Simulation summary

We ran DFT-PBE on Ba₂F₃N₃Ti₂ [#8] (+1.6% biaxial strain in the (010) plane) and found that its DOS within ~0.2 eV of EF is 0.256 states/eV per atom, its energy relative to the unstrained structure is 2.995 meV per atom and its average in-plane stress (tensile positive) is 2.007 GPa.

When AsB₂N [#160] (on the lattice of B2NP) is calculated with SCAN, the DOS within ~0.2 eV of EF is 0.053 states/eV per atom.

We ran DFT-PBE on CMoW [#119] (+1.6% uniaxial strain along [110]) and found that its DOS within ~0.2 eV of EF is 0.414 states/eV per atom.

When AuLa₂Zn [#123] (+0.8% biaxial strain in the (001) plane) is calculated with DFT-PBEsol, the DOS within ~0.2 eV of EF is 0.952 states/eV per atom.

We ran rev-vdW-DF2 on CdS₄Sn₃ [#99] (remark: doubtful) and found that its DOS within ~0.2 eV of EF is 0.101 states/eV per atom.

We ran AM05 on Ag₃Zn [#221] and found that its DOS within ~0.2 eV of EF is 0.269 states/eV per atom and its average electron speed at the Fermi level is 12.26 10⁵ m/s.

When rhombohedral bismuth [#166] (+4.5% shear strain between [1-100] and [0001]) is calculated with DFT-PBEsol (remark: doubtful: the k-mesh, or the interpolation on it, may be too coarse), the DOS within ~0.2 eV of EF is 0.070 states/eV per atom.

We ran DFT (r2SCAN) on C₂VZr [#123] (on the lattice of HfZrC2) and found that its DOS within ~0.2 eV of EF is 0.498 states/eV per atom, its average electron speed at the Fermi level is 3.463 10⁵ m/s, its spin polarization ratio near the Fermi energy is 63.78 % and its highest spin moment of any atom is 0.993 μ_B.

When ordered PbGe₀.₅Sn₀.₅ [#187] is calculated with DFT-PBEsol, the DOS within ~0.2 eV of EF is 0.489 states/eV per atom.

When NbScTi₆ [#187] is calculated with DFT-PBE, the DOS within ~0.2 eV of EF is 1.116 states/eV per atom.

We ran TPSS on InGaBi2 [P-4m2] (remark: doubtful) and found that its DOS within ~0.2 eV of EF is 0.245 states/eV per atom.

When CaFeO₆SrZr [#216] is calculated with DFT-PBE, the DOS within ~0.2 eV of EF is 0.358 states/eV per atom, the spin polarization ratio near the Fermi energy is -100 % and the highest spin moment of any atom is 1.679 μ_B.

We ran PBE+D3 on HgTe (mercury telluride) [#194] (remark: doubtful) and found that its DOS within ~0.2 eV of EF is 0.244 states/eV per atom.

We ran DFT-PBE on BiGaGeS₄ [#119] (remark: doubtful) and found that its DOS within ~0.2 eV of EF is 0.093 states/eV per atom.

When CNNbTa [#156] (-1.2% biaxial strain in the (10-10) plane) is calculated with DFT-PBEsol, the DOS within ~0.2 eV of EF is 0.623 states/eV per atom, the average electron speed at the Fermi level is 3.774 10⁵ m/s, the energy relative to the unstrained structure is 3.001 meV per atom and the average in-plane stress (tensile positive) is -2.726 GPa.

We ran DFT-PBEsol on tetragonal NiZn and found that its DOS within ~0.2 eV of EF is 0.294 states/eV per atom and its average electron speed at the Fermi level is 7.577 10⁵ m/s.